Relaxed structures from a DFT study of F on As's site in Ga7AlAs8 (F-43m)

They can include metastable forms and reference structures, such as a clean host or a free molecule. Learned potentials proposed many of the starting structures, and made any amorphous part.

A periodic cell (Al4As31FGa28, charge +2), relaxed in r2SCAN with forces of up to 0.27 eV/Å left:
64
Lattice="0 11.3396 0 -11.3396 0 0 0 0 11.3396" pbc="T T T"
As -7.111 1.401 1.394
As -1.406 1.421 1.411
As -9.92 4.227 1.408
As -4.213 4.302 1.376
As -7.021 7.112 1.388
As -1.413 7.092 1.411
As -9.917 9.928 1.415
As -4.239 9.928 1.41
Ga -5.383 2.584 2.563
Ga -8.692 5.912 2.623
Ga -0.015 2.842 2.839
Ga -2.82 5.7 2.846
Ga -5.625 8.517 2.844
Ga -0.007 8.518 2.819
Ga -8.491 11.314 2.842
Ga -2.801 11.32 2.821
As -9.93 1.403 4.232
As -1.423 4.252 4.242
As -7.085 9.905 4.244
As -4.228 1.385 4.286
As -4.286 7.048 4.258
As -9.936 7.106 4.292
As -1.423 9.902 4.26
F -6.878 4.702 4.659
Al -5.765 5.63 5.619
Ga -2.823 2.852 5.676
Ga -0.035 5.664 5.658
Ga -8.493 8.523 5.693
Ga -2.858 8.477 5.667
Ga -5.675 11.293 5.657
Al -0.023 11.322 5.684
Ga -8.714 2.629 5.908
As -4.287 4.255 7.037
As -7.037 1.398 7.101
As -1.419 1.425 7.082
As -9.936 4.303 7.107
As -7.083 7.088 7.073
As -1.414 7.093 7.083
As -9.926 9.928 7.087
As -4.245 9.919 7.086
Ga -2.827 0.002 8.499
Ga -5.629 2.846 8.508
Ga -0.008 2.824 8.51
Ga -8.487 5.71 8.513
Ga -2.854 5.672 8.464
Ga -11.337 8.509 8.506
Ga -5.663 8.5 8.491
Ga -8.515 11.327 8.514
As -9.919 1.419 9.922
As -4.245 1.409 9.923
As -7.082 4.252 9.894
As -1.417 4.266 9.893
As -9.928 7.087 9.927
As -4.242 7.092 9.907
As -7.081 9.916 9.91
As -1.413 9.926 9.918
Ga -8.489 2.849 11.298
Ga -2.801 2.828 11.302
Ga -5.668 5.663 11.281
Al -0.014 5.678 11.326
Ga -8.512 8.516 11.323
Ga -2.827 8.508 11.33
Ga -11.336 11.338 11.333
Al -5.657 11.316 11.317

A periodic cell (Al4As31FGa28), relaxed in r2SCAN with forces of up to 0.35 eV/Å left:
64
Lattice="0 11.3396 0 -11.3396 0 0 0 0 11.3396" pbc="T T T"
Al -5.667 0.009 0.002
Al -0.005 5.684 0
As -7.114 1.466 1.343
As -9.89 4.242 1.345
As -1.408 1.431 1.411
As -4.273 4.286 1.364
As -7.061 7.081 1.363
As -1.431 7.087 1.418
As -9.916 9.938 1.412
As -4.262 9.92 1.416
Ga -6.067 3.249 2.732
Ga -8.12 5.308 2.73
Ga -8.473 0.04 2.791
Ga -2.904 0.076 2.814
Ga -11.321 2.886 2.794
Ga -2.879 5.673 2.822
Ga -11.276 8.446 2.816
Ga -5.674 8.475 2.823
As -4.431 1.622 4.13
As -9.726 6.921 4.131
As -9.857 1.502 4.23
As -1.417 4.272 4.223
As -7.082 9.938 4.214
As -1.43 9.921 4.21
As -4.377 6.972 4.29
F -7.026 4.318 5.414
Al -11.331 0.02 5.62
Ga -5.649 0.06 5.579
Ga -2.883 2.847 5.596
Ga -11.289 5.704 5.583
Ga -8.498 8.473 5.594
Ga -2.88 8.474 5.62
Al -5.795 5.554 5.819
Ga -8.551 2.803 5.887
As -1.447 1.426 7.009
As -1.391 7.099 7.016
As -9.923 9.906 7.007
As -4.253 9.96 7.016
As -7.038 1.392 7.118
As -4.218 4.24 7.109
As -9.959 4.316 7.123
As -7.11 7.132 7.106
Ga -2.83 0.008 8.46
Ga -5.64 2.842 8.529
Ga -0.056 2.831 8.462
Ga -8.505 5.714 8.533
Ga -2.781 5.692 8.465
Ga 0 8.522 8.458
Ga -5.658 8.565 8.464
Ga -8.513 11.291 8.462
As -9.969 1.377 9.831
As -4.211 7.137 9.842
As -4.238 1.399 9.922
As -7.085 4.264 9.906
As -1.413 4.259 9.919
As -9.955 7.114 9.922
As -7.088 9.934 9.921
As -1.419 9.929 9.89
Ga -8.562 2.793 11.23
Ga -2.839 2.836 11.332
Ga -5.618 5.731 11.256
Ga -8.513 8.509 11.33
Ga -2.826 8.523 11.327
Ga -0.009 11.336 11.323

A periodic cell (Al4As31FGa28, charge +1, atomic moments summing to 0.5 μB), relaxed in r2SCAN with forces of up to 0.31 eV/Å left:
64
Lattice="0 11.3396 0 -11.3396 0 0 0 0 11.3396" pbc="T T T"
As -7.094 1.413 1.388
As -1.411 1.42 1.405
As -9.918 4.234 1.391
As -4.237 4.275 1.392
As -7.046 7.097 1.394
As -1.411 7.088 1.408
As -9.913 9.925 1.409
As -4.248 9.925 1.403
Ga -5.64 2.82 2.747
Ga -8.518 5.707 2.744
Ga -0.009 2.851 2.817
Ga -2.831 5.683 2.827
Ga -11.331 8.501 2.816
Ga -5.645 8.508 2.831
Ga -8.48 11.33 2.816
Ga -2.829 11.338 2.813
As -9.933 1.402 4.217
As -4.263 1.441 4.23
As -1.42 4.251 4.238
As -9.888 7.069 4.242
As -7.084 9.918 4.237
As -1.423 9.909 4.244
As -4.282 7.051 4.252
F -6.838 4.652 4.766
Ga -0.009 5.675 5.632
Ga -5.658 11.33 5.627
Ga -2.833 2.837 5.658
Al -5.728 5.643 5.666
Ga -8.497 8.511 5.665
Ga -2.852 8.486 5.66
Al -0.018 11.319 5.672
Ga -8.707 2.631 5.883
As -7.042 1.4 7.094
As -1.419 1.419 7.073
As -9.935 4.296 7.097
As -4.261 4.252 7.054
As -7.09 7.098 7.079
As -1.411 7.085 7.069
As -9.921 9.92 7.075
As -4.253 9.928 7.069
Ga -0.012 2.826 8.503
Ga -5.64 2.853 8.508
Ga -8.483 5.697 8.512
Ga -2.839 5.672 8.476
Ga -5.66 8.506 8.487
Ga 0 8.506 8.495
Ga -8.512 11.324 8.505
Ga -2.83 11.337 8.491
As -9.923 1.415 9.908
As -4.247 1.41 9.914
As -7.082 4.253 9.907
As -1.415 4.258 9.903
As -9.926 7.089 9.918
As -4.243 7.091 9.902
As -7.079 9.921 9.907
As -1.414 9.924 9.914
Ga -8.499 2.831 11.305
Ga -2.826 2.83 11.318
Ga -5.657 5.67 11.306
Al -0.005 5.676 11.326
Ga -8.506 8.508 11.323
Ga -2.828 8.506 11.328
Ga -11.336 11.337 11.33
Al -5.66 11.33 11.322

A periodic cell (Al4As31FGa28, charge +2), relaxed in r2SCAN with forces of up to 0.24 eV/Å left:
64
Lattice="0 11.3396 0 -11.3396 0 0 0 0 11.3396" pbc="T T T"
Ga -8.49 2.843 0.021
Al -0.015 5.647 0.025
Ga -5.672 5.679 0.005
Al -5.679 11.317 0.013
Ga -11.106 0.231 0.234
As -7.072 1.416 1.417
As -1.46 1.439 1.433
As -9.917 4.255 1.423
As -4.259 4.266 1.421
As -7.081 7.094 1.422
As -1.404 7.096 1.408
As -9.902 9.883 1.438
As -4.197 9.927 1.366
Ga -8.494 0.028 2.846
Ga -11.317 2.844 2.849
Ga -5.672 2.847 2.836
Ga -8.497 5.674 2.838
Ga -2.84 5.682 2.831
Ga -5.641 8.51 2.811
Ga -2.843 11.323 2.845
Ga -0.018 8.497 2.85
As -4.257 1.416 4.244
As -1.412 4.258 4.246
As -4.262 7.083 4.247
As -7.086 9.924 4.238
As -9.925 1.416 4.27
As -7.083 4.263 4.254
As -9.923 7.093 4.251
As -1.42 9.922 4.251
Ga -2.848 2.846 5.649
Ga -2.838 8.503 5.633
Ga -5.686 0.014 5.654
Ga -8.501 2.848 5.661
Ga -11.33 5.671 5.662
Al -5.676 5.673 5.671
Ga -8.507 8.501 5.669
Al -0.009 11.329 5.655
As -7.093 1.423 7.082
As -1.379 1.439 7.078
As -4.258 4.247 7.078
As -9.916 4.265 7.086
As -7.093 7.092 7.085
As -1.46 7.076 7.081
As -9.947 9.944 7.108
As -4.275 9.886 7.07
Ga -3.057 0.215 8.29
Ga -11.248 8.351 8.415
Ga -5.682 2.848 8.492
Ga -0.007 2.886 8.508
Ga -8.499 5.676 8.502
Ga -2.86 5.654 8.502
Ga -5.69 8.493 8.514
Ga -8.48 11.33 8.5
As -9.908 1.438 9.876
As -7.09 4.255 9.927
As -1.425 4.272 9.918
As -4.253 7.088 9.905
As -7.082 9.924 9.919
As -4.273 1.432 9.966
As -9.93 7.071 9.974
F -1.628 9.429 10.073
Ga -2.835 2.881 11.332
Ga -8.474 8.505 11.329
Ga -2.8 8.47 11.292

A periodic cell (Al4As31FGa28), relaxed in r2SCAN with forces of up to 0.14 eV/Å left:
64
Lattice="0 11.3396 0 -11.3396 0 0 0 0 11.3396" pbc="T T T"
Ga -8.505 2.832 0.009
Al -11.335 5.629 0.026
Ga -5.729 5.703 0.027
Ga -8.547 8.588 0.003
Ga -2.888 2.928 0.057
As -10.106 10.041 1.228
As -4.149 9.938 1.33
As -7.074 1.419 1.415
As -1.439 1.479 1.391
As -9.896 4.253 1.442
As -7.112 7.168 1.426
As -4.294 4.335 1.47
As -1.377 7.045 1.464
Ga -8.574 0.021 2.765
Ga -2.796 0.027 2.821
Ga -11.326 2.836 2.836
Ga -5.677 2.847 2.85
Ga -8.494 5.71 2.84
Ga -11.316 8.574 2.785
Ga -5.628 8.557 2.816
Ga -2.849 5.71 2.9
As -4.242 1.419 4.25
As -9.922 7.145 4.232
As -7.077 9.97 4.249
As -9.928 1.415 4.268
As -7.086 4.28 4.257
As -1.417 4.252 4.256
As -4.255 7.155 4.297
As -1.399 9.944 4.254
Ga -11.329 5.7 5.631
Ga -5.591 0.014 5.747
Al -0.012 0.018 5.703
Ga -8.493 2.848 5.663
Ga -2.833 2.833 5.682
Al -5.675 5.703 5.674
Ga -8.512 8.541 5.684
Ga -2.834 8.587 5.717
As -7.088 1.421 7.096
As -1.385 1.462 7.115
As -9.877 4.332 7.056
As -4.267 4.254 7.072
As -1.458 7.057 7.065
As -7.056 7.151 7.091
As -9.994 9.912 7.167
As -4.057 10.037 7.28
Ga -8.519 0.016 8.52
Ga -5.656 2.834 8.506
Ga -11.281 2.912 8.46
Ga -2.842 5.633 8.504
Ga -8.451 5.709 8.502
Ga -0.007 8.311 8.53
Ga -5.614 8.575 8.495
Ga -2.424 0.093 8.917
As -9.935 1.458 9.901
As -7.082 4.251 9.933
As -1.412 4.259 9.928
As -4.293 7.039 9.894
F -1.459 8.824 9.931
As -7.076 9.948 9.923
As -4.224 1.471 9.961
As -9.893 7.047 9.985
Ga -0.392 0.095 10.945
Al -5.643 0.023 11.325
Ga -2.82 8.301 11.331

A periodic cell (Al4As31FGa28, charge +1, atomic moments summing to 0.5 μB), relaxed in r2SCAN with forces of up to 0.25 eV/Å left:
64
Lattice="0 11.3396 0 -11.3396 0 0 0 0 11.3396" pbc="T T T"
Ga -11.298 0.065 0.028
Ga -8.49 2.842 0.009
Al -0.008 5.645 0.017
Ga -5.673 5.673 0.012
Ga -8.495 8.513 0.001
Al -5.672 11.325 0
As -7.08 1.41 1.411
As -1.428 1.424 1.415
As -9.915 4.247 1.42
As -4.254 4.255 1.42
As -7.087 7.094 1.42
As -1.4 7.079 1.422
As -9.934 9.921 1.404
As -4.206 9.92 1.369
Ga -8.504 0.016 2.835
Ga -11.325 2.841 2.844
Ga -5.672 2.835 2.831
Ga -8.503 5.673 2.836
Ga -2.848 5.677 2.839
Ga -5.649 8.506 2.818
Ga -0.003 8.511 2.836
Ga -2.833 11.334 2.828
As -4.25 1.414 4.243
As -7.085 4.256 4.245
As -7.084 9.921 4.248
As -1.416 9.928 4.247
As -9.924 1.414 4.259
As -1.417 4.267 4.254
As -9.927 7.095 4.251
As -4.263 7.085 4.258
Ga -2.838 8.512 5.648
Ga -5.671 0.015 5.666
Al -0.006 -0.001 5.663
Ga -8.503 2.845 5.66
Ga -2.846 2.843 5.658
Ga -11.332 5.684 5.677
Al -5.682 5.669 5.671
Ga -8.514 8.5 5.679
As -7.091 1.422 7.081
As -1.399 1.429 7.077
As -9.922 4.26 7.085
As -4.257 4.253 7.081
As -7.087 7.096 7.09
As -1.452 7.098 7.098
As -9.952 9.94 7.114
As -4.246 9.913 7.09
Ga -2.887 0.075 8.445
Ga -8.498 0.005 8.501
Ga -5.674 2.841 8.493
Ga -11.338 2.851 8.501
Ga -8.515 5.688 8.497
Ga -2.843 5.652 8.505
Ga -11.336 8.453 8.508
Ga -5.678 8.512 8.507
As -9.914 1.43 9.904
As -4.257 1.418 9.94
As -7.087 4.269 9.918
As -1.417 4.252 9.921
As -4.262 7.077 9.901
As -7.091 9.928 9.919
As -9.941 7.089 9.965
F -1.604 9.362 10.093
Ga -2.836 2.85 11.337
Ga -2.819 8.428 11.319

A periodic cell (Al4As31FGa28, charge +2), relaxed in r2SCAN with forces of up to 0.30 eV/Å left:
64
Lattice="0 11.3396 0 -11.3396 0 0 0 0 11.3396" pbc="T T T"
As -4.2 4.286 1.344
As -7.102 1.387 1.367
As -1.384 1.411 1.408
As -9.932 4.206 1.362
As -7.028 7.117 1.352
As -1.424 7.08 1.406
As -9.909 9.93 1.405
As -4.236 9.901 1.404
Ga -5.353 2.551 2.522
Ga -8.763 5.95 2.517
Ga -11.333 2.834 2.84
Ga -2.83 5.678 2.842
Ga -5.629 8.489 2.841
Ga -0.009 8.517 2.797
Ga -8.486 11.325 2.834
Ga -2.784 11.296 2.799
As -9.854 1.46 4.239
As -1.412 4.247 4.235
As -7.078 9.898 4.225
As -4.206 1.373 4.264
As -4.353 6.962 4.269
As -9.929 7.102 4.264
As -1.417 9.887 4.254
F -6.96 4.34 5.003
Ga -0.014 5.657 5.647
Ga -2.883 8.437 5.648
Ga -5.666 11.291 5.637
Ga -2.8 2.835 5.665
Al -5.808 5.507 5.705
Ga -8.485 8.518 5.67
Al -11.317 11.336 5.652
Ga -8.512 2.792 5.815
As -7.014 1.396 7.086
As -1.397 1.405 7.063
As -4.244 4.222 7.065
As -9.911 4.292 7.083
As -7.096 7.07 7.065
As -1.41 7.081 7.064
As -9.916 9.92 7.071
As -4.237 9.912 7.062
Ga -11.328 2.816 8.48
Ga -5.609 2.814 8.511
Ga -8.502 5.704 8.51
Ga -2.834 5.668 8.463
Ga -11.336 8.505 8.487
Ga -5.654 8.492 8.458
Ga -8.505 11.335 8.482
Ga -2.814 11.331 8.482
As -9.912 1.411 9.902
As -4.228 1.384 9.922
As -7.068 4.247 9.869
As -1.402 4.254 9.871
As -9.933 7.087 9.919
As -4.237 7.09 9.884
As -7.07 9.915 9.871
As -1.408 9.918 9.905
Ga -8.47 2.84 11.267
Ga -2.773 2.807 11.284
Ga -5.662 5.658 11.261
Al -0.026 5.672 11.307
Ga -8.51 8.536 11.287
Ga -2.823 8.498 11.315
Ga -11.328 11.332 11.317
Al -5.648 11.291 11.305

A periodic cell (Al4As31FGa28, charge +1, atomic moments summing to 0.5 μB), relaxed in r2SCAN with forces of up to 0.24 eV/Å left:
64
Lattice="0 11.3396 0 -11.3396 0 0 0 0 11.3396" pbc="T T T"
As -7.107 1.41 1.365
As -1.392 1.427 1.416
As -9.916 4.255 1.379
As -4.208 4.305 1.351
As -7.062 7.115 1.369
As -1.419 7.099 1.413
As -9.912 9.938 1.412
As -4.242 9.916 1.417
Ga -5.509 2.715 2.613
Ga -8.486 0.004 2.831
Ga -2.816 -0.001 2.81
Ga -11.316 2.859 2.821
Ga -8.471 5.678 2.752
Ga -2.832 5.691 2.844
Ga -11.333 8.513 2.816
Ga -5.652 8.488 2.829
As -4.249 1.439 4.248
As -9.854 1.48 4.246
As -1.406 4.259 4.236
As -9.879 7.081 4.216
As -7.08 9.918 4.233
As -4.354 6.982 4.276
As -1.424 9.912 4.253
F -6.936 4.295 5.122
Ga -11.33 5.695 5.621
Ga -5.665 11.329 5.635
Al -11.321 0.017 5.654
Ga -2.811 2.852 5.663
Al -5.802 5.526 5.727
Ga -8.502 8.514 5.654
Ga -2.879 8.455 5.654
Ga -8.512 2.814 5.826
As -7.025 1.409 7.105
As -1.406 1.421 7.069
As -4.234 4.241 7.085
As -9.919 4.315 7.089
As -7.099 7.093 7.074
As -1.403 7.09 7.061
As -9.918 9.929 7.067
As -4.244 9.932 7.062
Ga -2.817 -0.001 8.489
Ga -11.332 2.836 8.483
Ga -5.618 2.839 8.523
Ga -8.5 5.715 8.521
Ga -2.823 5.686 8.476
Ga -11.336 8.516 8.488
Ga -5.654 8.51 8.47
Ga -8.508 11.338 8.49
As -9.919 1.421 9.901
As -4.228 1.404 9.925
As -7.075 4.262 9.893
As -1.397 4.271 9.89
As -9.931 7.106 9.926
As -4.234 7.105 9.89
As -7.071 9.932 9.888
As -1.405 9.928 9.914
Ga -11.329 0.007 11.328
Ga -2.786 2.828 11.303
Ga -8.506 2.857 11.289
Ga -5.667 5.697 11.284
Al -0.007 5.69 11.33
Ga -8.504 8.535 11.313
Ga -2.825 8.514 11.325
Al -5.645 11.318 11.32

A periodic cell (Al4As31FGa28, charge +1, atomic moments summing to 0.5 μB), relaxed in r2SCAN with forces of up to 0.36 eV/Å left:
64
Lattice="0 11.3396 0 -11.3396 0 0 0 0 11.3396" pbc="T T T"
Ga -0.002 0.005 0.008
Al -0.003 5.677 0.018
Ga -8.516 8.506 0.01
Ga -2.83 8.508 0
As -7.088 1.413 1.41
As -1.418 1.424 1.424
As -9.902 4.24 1.437
As -4.247 4.256 1.413
As -7.051 7.093 1.423
As -1.418 7.092 1.428
As -9.921 9.93 1.43
As -4.248 9.93 1.412
Ga -5.659 2.823 2.79
Ga -0.018 2.854 2.837
Ga -8.508 5.724 2.815
Ga -2.842 5.68 2.835
Ga -11.328 8.497 2.834
Ga -5.645 8.518 2.841
Ga -8.483 11.335 2.832
Ga -2.829 11.333 2.833
As -9.944 1.401 4.237
As -4.262 1.43 4.242
As -1.434 4.254 4.254
As -9.904 7.075 4.288
As -4.273 7.073 4.258
As -7.086 9.923 4.251
As -1.42 9.903 4.257
F -6.978 4.893 4.636
Al -5.777 5.704 5.632
Ga -5.663 11.335 5.647
Ga -2.854 2.843 5.67
Ga -0.031 5.674 5.661
Ga -8.502 8.526 5.687
Ga -2.854 8.497 5.678
Al -0.032 11.322 5.689
Ga -8.748 2.617 5.927
As -4.317 4.272 7.026
As -7.055 1.401 7.115
As -1.431 1.427 7.085
As -9.952 4.305 7.129
As -7.105 7.113 7.106
As -1.425 7.091 7.093
As -9.931 9.927 7.095
As -4.257 9.935 7.088
Ga -2.841 0.011 8.51
Ga -0.029 2.827 8.525
Ga -5.657 2.867 8.517
Ga -8.489 5.702 8.538
Ga -2.87 5.67 8.477
Ga -5.663 8.511 8.506
Ga -0.008 8.511 8.516
Ga -8.52 11.324 8.531
As -9.927 1.424 9.929
As -4.263 1.424 9.928
As -7.09 4.258 9.934
As -1.423 4.271 9.916
As -9.935 7.091 9.94
As -4.252 7.094 9.921
As -7.085 9.916 9.929
As -1.421 9.935 9.929
Ga -8.499 2.83 11.338
Ga -2.827 2.834 11.33
Ga -5.656 5.669 11.335
Al -5.668 11.334 11.337

A periodic cell (Al4As31FGa28, charge +2), relaxed in r2SCAN with forces of up to 0.42 eV/Å left:
64
Lattice="0 11.3396 0 -11.3396 0 0 0 0 11.3396" pbc="T T T"
As -7.109 1.405 1.401
As -1.406 1.419 1.413
As -9.924 4.232 1.408
As -4.214 4.312 1.378
As -7.022 7.116 1.386
As -1.414 7.095 1.41
As -9.918 9.93 1.413
As -4.24 9.925 1.41
Ga -5.394 2.61 2.578
Ga -8.704 5.927 2.615
Ga -0.016 2.844 2.84
Ga -2.816 5.705 2.846
Ga -5.628 8.52 2.845
Ga -0.008 8.521 2.818
Ga -8.493 11.316 2.841
Ga -2.811 11.327 2.819
As -9.935 1.401 4.233
As -1.425 4.25 4.244
As -7.087 9.908 4.245
As -4.235 1.393 4.288
As -9.943 7.107 4.296
As -4.277 7.059 4.256
As -1.427 9.908 4.253
F -6.792 4.66 4.603
Al -5.74 5.626 5.611
Ga -2.821 2.848 5.681
Ga -0.04 5.662 5.661
Ga -8.492 8.52 5.692
Ga -2.852 8.484 5.666
Ga -5.676 11.294 5.659
Al -0.023 11.317 5.682
Ga -8.722 2.616 5.917
As -4.28 4.254 7.043
As -7.039 1.396 7.106
As -1.417 1.419 7.083
As -9.941 4.298 7.108
As -7.084 7.076 7.065
As -1.416 7.094 7.085
As -9.924 9.925 7.087
As -4.242 9.92 7.085
Ga -2.828 0.002 8.502
Ga -5.633 2.849 8.51
Ga -0.014 2.822 8.516
Ga -8.488 5.704 8.512
Ga -2.851 5.671 8.47
Ga -11.336 8.507 8.506
Ga -5.664 8.497 8.483
Ga -8.516 11.325 8.517
As -9.92 1.419 9.924
As -4.25 1.41 9.923
As -7.086 4.25 9.899
As -1.424 4.261 9.903
As -9.927 7.086 9.926
As -4.243 7.093 9.904
As -7.081 9.914 9.909
As -1.413 9.925 9.916
Ga -8.493 2.847 11.305
Ga -2.811 2.823 11.312
Ga -5.67 5.666 11.28
Al -0.017 5.679 11.324
Ga -8.514 8.518 11.321
Ga -2.828 8.509 11.327
Al -5.657 11.317 11.32
Ga 0.001 11.337 11.332

A periodic cell (Al8As63FGa56, charge +2), relaxed in r2SCAN with forces of up to 0.16 eV/Å left:
128
Lattice="-11.3396 0 11.3396 0 11.3396 11.3396 -11.3396 11.3396 0" pbc="T T T"
Ga 0 0.001 0.003
Ga -8.498 8.5 0.003
As -1.423 1.416 1.414
As -4.257 4.252 1.42
As -7.087 7.081 1.418
As -9.926 9.917 1.415
Ga -2.84 0.003 2.842
Ga -5.677 2.838 2.837
Ga -0.042 2.845 2.845
Ga -8.502 5.664 2.837
Ga -11.34 8.501 2.843
Ga -8.493 11.29 2.848
As -12.772 9.911 4.249
As -9.933 12.744 4.222
As -4.258 1.422 4.251
As -7.089 4.252 4.252
As -1.447 4.252 4.251
As -9.922 7.08 4.251
As -4.257 7.082 4.254
As -7.086 9.885 4.252
Ga -5.665 0.005 5.671
Ga -8.502 2.838 5.664
Ga -11.337 5.672 5.671
Al -5.677 5.665 5.662
Ga -0.046 5.658 5.661
Ga -8.517 8.486 5.678
Ga -2.842 8.497 5.664
Al -11.363 11.315 5.679
Ga -5.681 11.288 5.658
Ga -14.189 14.166 5.679
Ga -8.743 13.94 5.94
As -7.087 1.418 7.08
As -9.924 4.25 7.08
As -4.258 4.256 7.081
As -12.762 7.082 7.082
As -7.086 7.08 7.08
As -1.42 7.094 7.096
As -15.595 9.921 7.085
As -9.925 9.918 7.085
As -4.245 9.919 7.096
As -7.037 12.733 7.12
As -12.758 12.753 7.084
As -9.943 15.645 7.126
Ga -8.499 0.006 8.501
Ga -11.34 2.842 8.501
Ga -8.518 5.678 8.486
Ga -2.842 5.662 8.498
Ga -17.003 8.501 8.502
Ga -11.35 8.502 8.501
Ga -5.678 8.497 8.497
Ga -14.173 11.33 8.501
Ga -8.525 11.315 8.527
Ga -16.999 14.163 8.485
Ga -11.362 14.155 8.526
As -9.928 1.415 9.92
As -12.772 4.251 9.909
As -7.088 4.252 9.886
As -15.594 7.085 9.922
As -9.928 7.085 9.916
As -4.247 7.094 9.919
As -18.435 9.914 9.913
As -12.757 9.919 9.921
As -7.072 9.926 9.926
As -1.42 9.925 9.924
As -15.593 12.752 9.915
As -9.92 12.759 9.931
As -4.25 12.754 9.93
As -12.751 15.609 9.925
As -7.087 15.592 9.936
As -9.93 18.433 9.933
Ga -14.179 2.843 11.34
Ga -8.493 2.847 11.293
Ga -17.005 5.672 11.344
Al -11.362 5.679 11.315
Ga -5.681 5.655 11.29
Ga -14.174 8.502 11.333
Ga -8.525 8.524 11.315
Al -16.998 11.313 11.311
Ga -11.343 11.333 11.334
Ga -14.149 14.153 11.31
Ga -14.172 19.848 11.347
Al -5.672 11.352 11.351
Ga -8.504 14.176 11.353
Al -11.329 17.009 11.352
As -9.932 4.221 12.746
As -7.036 7.118 12.733
As -18.46 12.734 12.736
As -15.556 15.638 12.732
As -12.757 7.085 12.754
As -15.594 9.919 12.752
As -9.919 9.929 12.759
As -4.249 9.932 12.752
As -12.748 12.758 12.757
As -7.089 12.76 12.76
As -9.92 15.592 12.761
As -12.75 18.43 12.753
Ga -8.735 5.934 13.949
Ga -16.726 13.91 13.911
Ga -14.189 5.679 14.164
Ga -16.998 8.486 14.161
Ga -11.361 8.526 14.157
Ga -14.148 11.311 14.153
Ga -8.503 11.35 14.176
Ga -11.327 14.174 14.175
Ga -14.146 17.035 14.203
Ga -16.982 19.875 14.198
As -9.945 7.122 15.647
As -12.753 9.924 15.609
As -7.085 9.933 15.592
As -15.557 12.729 15.639
As -9.919 12.76 15.591
As -12.746 15.591 15.591
As -15.619 18.404 15.597
F -18.151 16.041 15.999
Al -11.33 11.352 17.007
Ga -14.148 14.203 17.033
Al -17.076 16.984 16.972
Ga -14.19 19.83 17.014
Ga -19.819 19.88 17.04
As -9.93 9.934 18.433
As -12.751 12.755 18.428
As -15.626 15.599 18.395
As -18.424 18.424 18.422
Ga -14.171 11.349 19.848
Ga -14.194 17.014 19.827
Ga -16.984 14.202 19.874
Ga -19.816 17.04 19.88
Ga -22.674 19.851 19.85

A periodic cell (Al8As63FGa56), relaxed in r2SCAN with forces of up to 0.31 eV/Å left:
128
Lattice="-11.3396 0 11.3396 0 11.3396 11.3396 -11.3396 11.3396 0" pbc="T T T"
Ga -2.813 2.829 0.023
Ga -5.662 5.678 0.025
Ga -8.512 8.528 0.023
As -1.395 1.407 1.439
As -4.243 4.249 1.429
As -7.091 7.098 1.427
As -9.935 9.946 1.439
Ga -5.67 2.834 2.842
Ga -8.507 5.673 2.84
Ga -14.17 11.326 2.843
As -4.248 1.413 4.254
As -7.086 4.257 4.254
As -1.398 4.254 4.253
As -9.929 7.094 4.254
As -4.245 7.098 4.252
As -12.775 9.906 4.278
As -7.089 9.942 4.251
As -9.854 12.825 4.276
Ga -2.829 2.839 5.666
Al -5.663 5.677 5.658
Ga -8.502 8.512 5.665
Al -11.321 11.356 5.67
Ga -8.543 14.137 5.922
As -1.378 7.091 7.044
As -4.247 9.965 7.043
As -7.092 1.414 7.077
As -9.926 4.249 7.078
As -4.247 4.26 7.074
As -12.76 7.079 7.091
As -7.08 7.093 7.072
As -15.599 9.92 7.092
As -9.915 9.934 7.087
As -12.746 12.761 7.084
As -7.028 12.732 7.159
As -9.95 15.649 7.163
Ga -5.67 2.84 8.488
Ga -8.5 5.672 8.488
Ga -2.804 5.676 8.463
Ga -11.341 8.513 8.497
Ga -5.663 8.538 8.46
Ga -14.168 11.34 8.499
Ga -8.512 11.323 8.542
Ga -11.361 14.165 8.544
Ga -14.147 5.682 8.554
Ga -16.997 8.534 8.556
Ga -5.63 14.181 8.574
Ga -8.501 17.051 8.575
As -9.956 1.389 9.852
As -12.732 4.247 9.948
As -7.088 4.254 9.902
As -9.923 7.087 9.907
As -4.222 7.12 9.85
As -18.435 9.948 9.947
As -12.755 9.925 9.928
As -7.072 9.911 9.934
As -1.419 9.922 9.914
As -15.596 12.757 9.909
As -12.768 15.61 9.937
As -15.578 7.103 9.962
As -4.235 12.733 9.967
As -9.927 12.754 9.952
As -7.084 15.596 9.955
As -9.949 18.448 9.967
Ga -8.55 2.795 11.262
Al -11.312 5.675 11.349
Ga -5.628 5.713 11.261
Ga -8.506 8.485 11.339
Ga -2.836 8.505 11.334
Al -17.009 11.37 11.349
Ga -14.196 14.174 11.339
Ga -14.157 8.524 11.379
Ga -11.35 11.329 11.368
Al -5.66 11.315 11.37
Ga -8.505 14.175 11.367
Al -11.363 17.02 11.371
As -9.892 4.226 12.724
As -7.061 7.058 12.719
As -18.456 12.794 12.721
As -15.626 15.617 12.719
As -12.733 7.079 12.771
As -15.603 9.95 12.77
As -9.908 9.909 12.767
As -4.251 9.889 12.787
As -7.079 12.748 12.765
As -12.772 12.772 12.765
As -9.931 15.601 12.766
As -12.792 18.428 12.785
Ga -17.422 14.584 14.094
Ga -19.449 16.612 14.091
Ga -14.165 5.672 14.182
Ga -11.256 8.43 14.196
Ga -17.008 8.517 14.18
Ga -8.498 11.335 14.185
Ga -19.826 11.371 14.165
Ga -14.255 11.429 14.195
Ga -22.651 14.192 14.167
Ga -11.347 14.182 14.183
Ga -14.227 16.996 14.186
Ga -17.021 19.794 14.188
Ga -11.356 19.85 14.182
As -9.719 6.898 15.493
As -15.786 12.966 15.499
As -12.757 9.93 15.551
As -7.087 9.902 15.595
As -9.933 12.749 15.592
As -12.778 15.595 15.594
As -15.714 18.305 15.652
F -18.341 15.683 16.809
Ga -16.989 11.399 16.95
Ga -11.279 5.691 16.952
Ga -14.154 8.526 16.991
Al -11.355 11.324 16.995
Ga -5.675 11.334 17.004
Ga -14.235 14.171 16.976
Ga -8.509 14.171 16.997
Ga -11.346 17.004 17.004
Ga -19.853 19.787 16.977
Ga -14.232 19.787 17.017
Al -17.117 16.909 17.211
As -9.924 9.893 18.385
As -12.79 12.754 18.38
As -15.549 15.584 18.499
As -18.44 18.475 18.501
Ga -11.333 8.507 19.836
Ga -14.173 11.348 19.837
Ga -8.509 11.31 19.809
Ga -11.375 14.171 19.805
Ga -11.34 11.34 22.666
